{"formula": "CuCr2S4", "sg": "I41/amd", "case": "Pt substituting for Cr, 1 in 8", "xc": "MACE-MPA-0 (machine-learned potential)", "substitution energy [eV]": 1.19}